[HSE] Cu3AlS4 (I-42m), +2.25% uniaxial strain along [001], other dimensions held: density of states within about 0.2 eV of the Fermi level = 0.584 states/eV per atom, energy relative to the unstrained cell = 2.818 meV/atom, uniaxial stress, positive in tension = 2.298 GPa
[GGA-PBEsol] A15 Nb3Si (Pm-3n), +1% uniaxial strain along [110]: density of states within about 0.2 eV of the Fermi level = 1.319 states/eV per atom, energy relative to the unstrained cell = 1.093 meV/atom, uniaxial stress, positive in tension = 2.114 GPa
[LDA] AuCoP (P4/nmm, tetragonal), in the unit cell of RhCoP: density of states within about 0.2 eV of the Fermi level = 0.743 states/eV per atom
[rev-vdW-DF2] VMo2W3 (P4/mmm), on the lattice of VNb2W3: density of states within about 0.2 eV of the Fermi level = 0.509 states/eV per atom